Calculated properties

DFT-r2SCAN predicts that Mg₅SnO₄(BO₃)₂ (C2/m) has an effective electron mass in the b direction of 0.40 m0, a conduction-band effective mass at 17° from the normal to the (001) plane of 0.50 m0 and an effective mass m_n* for electrons 17° away from the a axis of 0.52 m0.
r²SCAN+U predicts that FeSc(AsO₄)₂ (I4̄m2) has a magnetic moment of 0.00 μB/atom.
DFT-r2SCAN gives α-K₂CO₃ a CBM effective mass of 0.61 m0.
DFT-r2SCAN gives Sc₅MnRh₆ (Immm) a d(log moment)/d(log volume) of 0.52 and a bulk modulus (K) of 153 GPa.
r²SCAN+rVV10 predicts that C₈H₂₀S₂Si₂ (P1̄) has an average atomic basin volume of silicon from Bader analysis of 4.6 Å^3, an average atomic basin volume of carbon from Bader analysis of 13.4 Å^3, an average atomic basin volume of hydrogen from Bader analysis of 7.0 Å^3 and an average atomic basin volume of sulfur from Bader analysis of 26.8 Å^3.
DFT-r2SCAN predicts that Sc₁₁Zn₄Al₉ (Cmmm) has an atomic volume of 18.8 Å³/atom.
r²SCAN+rVV10 gives SrPb2CdCl8 (P2/m) an enthalpy of formation of -1.75 eV atom⁻¹.
DFT-r2SCAN gives LaScPd₂Si₂ (P3̄m1) a magnitude of the Sc quadrupole coupling constant of 11.1 MHz, a highest Sc NQR frequency of 2.37 MHz, an electric field gradient V_zz at Pd of 9.55 ×10²¹ V/m², an EFG asymmetry (Pd) of 0.00, a magnitude of the Pd quadrupole coupling constant of 152 MHz and a highest Pd NQR frequency of 45.7 MHz.
r²SCAN+rVV10 predicts that Rb₂TeSe₄ (C2/m) has an occupation n_4p per Se atom of 4.5 and a centroid of the occupied Se 4p PDOS (E_VBM = 0) of -2.52 eV.
DFT-r2SCAN predicts that LaScPt2Si2 (P-3m1) has a PDOS(E_F) of lanthanum 5d orbitals per eV per atom of La of 0.55, a PDOS(E_F) of lanthanum 4f orbitals per eV per atom of La of 0.069, a PDOS(E_F) of scandium 3d orbitals per eV per atom of Sc of 0.31, a PDOS(E_F) of platinum 5d orbitals per eV per atom of Pt of 0.19 and a PDOS(E_F) of silicon 3p orbitals per eV per atom of Si of 0.28.
r²SCAN+rVV10 predicts that Na3Pa2NpTe6 (C2/m) has an atomic volume of 31.7 Å³/atom.
DFT-r2SCAN predicts that Ti₃Bi (Pm3̄n) has a real part of the dielectric function at 633 nm of -2.8 and an imaginary part of the dielectric function at 633 nm of 23.
DFT-r2SCAN predicts that Rb2Al2Sb2O7 (P-3m1) has a compression modulus of 51 GPa.
r²SCAN+rVV10 predicts that CH₃EuO₇S (P4₃) has a magnetic moment of 0.46 μB/atom.
DFT-HSE06 gives K8P2S (Immm) a calculated electronic band gap of 1.31 eV.
DFT-r2SCAN gives Sr3Ga2Sn2 (Immm) an elastic constant C44 of 20.7 GPa, an elastic constant C55 of 27.9 GPa and an elastic constant C66 of 33.2 GPa.
DFT-r2SCAN predicts that TiNiGa (P6₃/mmc) has an interband imaginary permittivity ε″ at 0.5 eV of 45, an interband imaginary permittivity ε″ at 0.75 eV of 29, an interband imaginary permittivity ε″ at 1 eV of 34, an interband imaginary permittivity ε″ at 1.25 eV of 27, an interband imaginary permittivity ε″ at 1.5 eV of 25 and an interband imaginary permittivity ε″ at 2 eV of 17.
r²SCAN+rVV10 predicts that C7H5NO5Sr (P-1) has an elastic constant C44 of 11.8 GPa, an elastic constant C55 of 21.9 GPa, an elastic constant C66 of 16.6 GPa, an elastic constant C14 of -5.7 GPa, an elastic constant C15 of 5.2 GPa and an elastic constant C16 of -10.8 GPa.
r²SCAN+rVV10 predicts that RbCuZrTe₂S (Cmcm) has an electric field gradient V_zz at Te of 7.46 ×10²¹ V/m², an EFG asymmetry (Te) of 0.85, an electric field gradient V_zz at S of 3.49 ×10²¹ V/m², an EFG asymmetry (S) of 0.96, a magnitude of the S quadrupole coupling constant of 5.85 MHz and a highest S NQR frequency of 3.35 MHz.
r²SCAN+rVV10 gives cubic Cs₃Sb (Fm3̄m) a calculated rate of change of the minimum vertical gap with the natural logarithm of volume of 0.03 eV and a bulk modulus (K) of 13.4 GPa.
r²SCAN+rVV10 gives Ba2Cu2USe6 (C2/m) an enthalpy of formation of -1.29 eV atom⁻¹.
r²SCAN+rVV10 shifted to the HSE06 gap predicts that RbLiNbCl6 (P-31c) has a zero-frequency electronic refractive index of 1.77, an optical dielectric constant of 3.15, a real part of the complex refractive index at 589 nm of 1.71, an optical anisotropy Δn in the long-wavelength limit of 0.009, a refractive-index anisotropy at 589 nm of 0.054 and a direct absorption edge (α = 1 μm⁻¹) of 1.70 eV.
r²SCAN+U+rVV10 gives Tl₂Cu₃Br₈ (C2/m) a spectral reflectance R(λ) at 450 nm of 8 %, a spectral reflectance R(λ) at 550 nm of 14 %, a spectral reflectance R(λ) at 633 nm of 29 % and a spectral reflectance R(λ) at 650 nm of 30 %.
r²SCAN+U predicts that CuCoAlO₄ (P4₁22) has a bulk modulus divided by modulus of rigidity of 2.36, a longitudinal sound velocity of 7.73 km s⁻¹, a shear wave velocity of 4.03 km s⁻¹, a mean sound velocity v_m of 4.50 km s⁻¹, a T_Debye of 627 K and a minimal lattice thermal conductivity (k_min) of 1.9 W/m·K.
DFT-r2SCAN predicts that Pd₈Al₂Se (C2/m) has an average atomic basin volume of palladium from Bader analysis of 17.5 Å^3, an average atomic basin volume of aluminum from Bader analysis of 5.7 Å^3 and an average atomic basin volume of selenium from Bader analysis of 15.9 Å^3.
r²SCAN+rVV10 gives BaAg₂Te₂ (I4/mmm) an Ag–Te nearest-neighbor distance of 2.89 Å and a Ba–Te nearest-neighbor distance of 3.62 Å.
DFT-r2SCAN predicts that KFeCrS₃ (P2₁/m) has a ρ × λ (worst axis) of 656 ×10⁻¹⁶ Ω m² and a charge-current spin polarization P_j of -100 %.
r²SCAN+rVV10 predicts that C₅H₇CdCl₂NO₂ (P2₁2₁2₁) has an electric field gradient V_zz at N of 5.07 ×10²¹ V/m², an EFG asymmetry (N) of 0.35, a magnitude of the N quadrupole coupling constant of 2.51 MHz, a highest N NQR frequency of 2.10 MHz, an electric field gradient V_zz at Cd of 1.74 ×10²¹ V/m² and an EFG asymmetry (Cd) of 0.39.
r²SCAN+rVV10 gives Sr2ScAs2 (Ibam) an atomic volume of 29.2 Å³/atom.
DFT-r2SCAN gives ZrSb2 (I4/mcm) an unscreened plasma frequency of 1.56 eV, an rms electron group velocity at E_F of 4.36 ×10⁵ m/s, an interconnect figure of merit ρλ of 91.5 ×10⁻¹⁶ Ω m², a ħω_p,min of 1.51 eV, a largest principal value of ω_p of 1.64 eV and a resistivity–mean free path product along the best axis of 80.1 ×10⁻¹⁶ Ω m².
r²SCAN+rVV10 shifted to the HSE06 gap predicts that C7H7IO2 (P21) has a direct absorption edge (α = 1 μm⁻¹) of 3.42 eV, a calculated absorption onset energy minus bandgap of 0.03 eV, a direct absorption edge (α = 10 μm⁻¹) of 3.53 eV, a coefficient of direct absorption for 589 nm light of 0.00 per μm and an ideal solar cell efficiency for a 0.5 μm thick absorber with direct absorption only of 1.6 %.
DFT-r2SCAN predicts that FeNiGe₄ (I4/mcm) has a ρ × λ (worst axis) of 25.6 ×10⁻¹⁶ Ω m².